Calculated properties

Within r2SCAN+rVV10, V3Se5 in C2/c, monoclinic is found to have a volume per atom of 20.1 Å³/atom.